Computed values

formula, symmetry, method, remark, result
Sr2SnSe4, P21/c, r²SCAN+rVV10, -, mean Bader charge (Sr) 1.54 e; mean Bader charge (Sn) 1.21 e; mean Bader charge (Se) -1.07 e
Hf2Mo3B4, #62, r²SCAN, -, calculated band gap 0.0 eV
LaY11, P6/mmm, r²SCAN, -, resistivity times mean free path along worst axis 44.5 ×10⁻¹⁶ Ω m²
Y2MgNi2, #127, r²SCAN, -, interband ε2 (3 eV) 11; interband ε2 (5 eV) 3.9
Ho2Ti2O7, #227, r²SCAN shifted to the HSE06 gap, 4f levels left out, refractive index at long wavelengths 2.19; electronic permittivity 4.77; refractive index at 589 nm 2.25; Abbe number 25; onset of direct absorption at 1 per μm 4.50 eV; calculated onset above band gap 0.02 eV
CuTaO3, #62, r²SCAN, -, elastic constant (C44) 36.4 GPa; elastic constant (C55) 136 GPa; elastic constant (C66) 50.8 GPa
BaFe2C2, #139, r²SCAN + SOC, -, magnetic anisotropy constant 1.28 MJ/m³; magnetic anisotropy energy 0.28 meV per magnetic atom
Ba5O4(OH)2, #164, r²SCAN+rVV10, -, calculated band gap 2.6 eV
CuIrO4, #109, r²SCAN, -, shear modulus 82.4 GPa; Young's modulus 220 GPa; Poisson ratio 0.33; density 8.71 g/cm³; hydrostatic bulk modulus 216 GPa; universal anisotropy index 2.8
KCuZrTe2S, #63, r²SCAN+rVV10, -, sunlight absorbed by an opaque piece 66 %; daylight through a 10 nm film 35 %; width of hyperbolic range 0.00 eV; mean interband ε2 from 800 to 2500 nm 5.2
Rb2IrN2, P-3m1, r²SCAN+rVV10, -, states at Fermi level with spin-orbit coupling 0.19 per eV per atom; cohesive energy with spin-orbit coupling 3.70 eV/atom
Na4CrO5, #79, r²SCAN, -, electron density of states mass 33 m_e; effective density of conduction states at 300 K 4.7e+21 per cm³; distance to the next conduction band 0.31 eV; hole mass 19 m_e; hole density of states mass 20 m_e; effective density of valence states at 300 K 2.3e+21 per cm³